fcc Cu Σ13 (320)[001] symmetric tilt grain boundary containing Ta, 1 solute atom per 0.69 nm² by DFT (r2SCAN) (remark: not checked against measurements) => FS segregation energy with the solute in its most stable site on either fracture surface, substitutional site in bulk Cu as zero (negative = bound) -0.38 eV
Hf at the coincidence interface of Cu(111) with N-terminated WC-type TaN(0001), one solute atom per 0.66 nm², matched at 4:3 surface cells, rotated by 30°, TaN strained by -0.6% and -0.6% by DFT (r2SCAN) (remark: not checked against measurements; an idealized interface, with no sites tried inside the TaN; may depend strongly on the coverage; the two sides sheared, so it depends on the coverage; the fracture surfaces are metastable) => surface segregation energy, substitutional solute in bulk Cu to the TaN fracture surface, negative if bound -4.09 eV
Pd at the Cu(001)/TiN(001) coincidence interface, 1 solute per 0.83 nm², 13:9 surface unit cell match, twist angle 33.7°, TiN strain 1.5% and 1.5% by DFT (r2SCAN) (remark: not checked against measurements; an idealized interface, with no sites tried inside the TiN) => free-surface segregation energy in copper, solute on the Cu fracture surface, referenced to a bulk substitutional site (negative if bound) -0.13 eV